First-principles data

Compound & Theory & Remark & Threshold voltage shift [V] & Additional thickness [Å] & Energy difference ΔE per cation relative to the parent oxide crystal [eV] \\
\hline
a-SiO₂/(Ba,Bi)O_x/a-HfO₂ (Ba:Bi = 75:25 in the interlayer) & r²SCAN & a learned potential made the glass & -1.26 & 3.12 & -1.20 \\
a-SiO₂/(Be,W)O_x/a-HfO₂ (Be:W = 50:50 in the interlayer) & r²SCAN & a learned potential made the glass & 0.001 & 2.77 & 0.319 \\
a-SiO₂/(Ba,Ta)O_x/a-HfO₂ (Ba:Ta = 75:25 in the interlayer) & r²SCAN & a learned potential made the glass & -1.09 & 3.19 & -1.32 \\